r2SCAN+rVV10 predicts that a free-standing (0001) film of 6 cation layers cut from wurtzite (P63mc) ZnO (2×2 cell, with 2 × (F⁻ added on the positive face and H⁺ added on the negative face) per 36 Å² cell) (remark: not checked against measurements; sensitive to the arrangement of H; the k-mesh can miss a band edge) has an ionization energy at the positive polar face of 6.84 eV, an ionization potential (IP) of the negative polar face of 4.75 eV, an Eea (positively polarised face) of 5.50 eV, a χ (P⁻ surface) of 3.41 eV and a theoretical energy gap (counting any surface states) of 1.34 eV. one-shot HSE06 on r2SCAN+rVV10 orbitals and geometries gives an unsupported (010) nanosheet comprising 6 cationic layers of orthorhombic Pca21-Hf₀.₅Zr₀.₅O₂ (P ∥ c, alternating Hf/Zr planes, 1 NH₃(ads)/27 Å² on each face) (remark: not checked against measurements; sensitive to the arrangement of H; the k-mesh can miss a band edge) a VBM depth below the mean vacuum level of the two faces of 6.22 eV, an electron affinity χ (two-surface average) of 0.66 eV and a theoretical energy gap (counting any surface states) of 5.56 eV. HSE06 on r2SCAN+rVV10 geometries predicts that an antipolar Pbca HfO₂ (100) slab in vacuum (8 cation layers) (Miller indices referred to a 10.0 × 5.2 × 5.0 Å cell, clean surface) (remark: this method missed its lab check; the k-mesh can miss a band edge) has an IP (bulk VBM, average of both sides) of 8.72 eV. HSE06 on r2SCAN+rVV10 geometries gives a free-standing (01-11) film of 2 cation layers cut from hexagonal (P-3m1) La2O3 (Miller indices referred to a 3.9 × 3.9 × 6.1 Å cell, clean surface) (remark: not checked against measurements; the k-mesh can miss a band edge) a VBM depth below the mean vacuum level of the two faces of 5.59 eV, an electron affinity χ (two-surface average) of 1.22 eV and a theoretical energy gap (counting any surface states) of 4.38 eV. HSE06 on r2SCAN+rVV10 geometries predicts that a suspended 4-cation-layer-thick TiO₂ membrane cut parallel to the (101) plane of anatase (I41/amd) (pristine surface) (remark: this method missed its lab check; the k-mesh can miss a band edge) has an IP (bulk VBM, average of both sides) of 8.48 eV. one-shot HSE06 on r2SCAN+rVV10 orbitals and geometries gives a free-standing (011) film of 7 cation layers cut from monoclinic (P21/c) ZrO2 (bare) (remark: not checked against measurements; the k-mesh can miss a band edge) an ionization potential (IP) at the face with the higher vacuum level of 7.17 eV, an ionisation energy on the lower-vacuum-level side of 6.78 eV, an EEA on the high-vacuum-level side of the film of 2.04 eV, an E_vac − E_CBM on the side where the vacuum level is lower of 1.65 eV and a theoretical energy gap (counting any surface states) of 5.13 eV. r2SCAN+rVV10 predicts that an unsupported (210) nanosheet of 14 cation layers taken from cubic rock-salt MgO (Fm-3m) (pristine surface) (remark: the same calculation in HSE06 missed its lab check; the k-mesh can miss a band edge) has an IP (bulk VBM, average of both sides) of 5.61 eV. r2SCAN+rVV10 predicts that a free-standing θ-Al₂O₃(001) slab (C2/m) with 6 cation layers (Miller indices referred to a 11.8 × 2.9 × 5.6 Å cell, 2×1 surface cell, 1 H₂O adsorbed per 34 Å² cell on each surface) (remark: the same calculation in HSE06 missed its lab check; sensitive to the arrangement of H; the k-mesh can miss a band edge) has an IP (bulk VBM, average of both sides) of 7.00 eV. r2SCAN+rVV10 gives a free-standing (1̄11) slab of monoclinic (P21/c) HfO₂ with 6 cation layers (bare, doped with 1 Nb for Hf and 1 N for O per 44 Å² cell, dopants in the second cation layer) (remark: not checked against measurements; the k-mesh can miss a band edge) an ionization energy (IE) on the side nearer the dopant atoms of 6.87 eV, an ionization energy (IE) on the side opposite the dopants of 6.72 eV, an electron affinity Eea of the film face nearer the dopant atoms of 3.58 eV, an electron affinity χ on the far side of the film of 3.43 eV and a theoretical energy gap (counting any surface states) of 3.29 eV. HSE06 on r2SCAN+rVV10 geometries predicts that a free-standing (110) film of 3 cation layers cut from zinc blende (F-43m) GaN (Miller indices referred to a 4.5 × 4.5 × 4.5 Å cell, clean surface) (remark: not checked against measurements; the k-mesh can miss a band edge) has a VBM depth below the mean vacuum level of the two faces of 6.21 eV, an electron affinity χ (two-surface average) of 3.83 eV and a theoretical energy gap (counting any surface states) of 2.38 eV. one-shot HSE06 on r2SCAN+rVV10 orbitals and geometries predicts that an unsupported orthorhombic GeO₂(001) film (α-PbO₂ type, Pbcn, 8 cation layers) (Miller indices referred to a 4.3 × 5.3 × 4.8 Å cell, clean surface) (remark: not checked against measurements; the k-mesh can miss a band edge) has a VBM depth below the mean vacuum level of the two faces of 8.80 eV, an electron affinity χ (two-surface average) of 4.84 eV and a theoretical energy gap (counting any surface states) of 3.96 eV. r2SCAN+rVV10 gives free-standing wz-AlN(0001) (bulk space group P6_3mc, thickness of 4 cation layers) (2×2 supercell, 3 F⁻ adsorbed on the positive surface and as many H⁺ on the negative surface per 33 Å² cell) (remark: the same calculation in HSE06 missed its lab check; sensitive to the arrangement of H; the k-mesh can miss a band edge) a bulk-referenced IP on the positive side of the polarization of 9.37 eV and an E_vac − E_VBM(bulk) at the negative polar surface of 4.51 eV.